trigonal HfTaGaC [P-3m1, trigonal] by optB88-vdW (remark: doubtful: it includes the strain energy of another functional's geometry) → E_f -0.72 eV/atom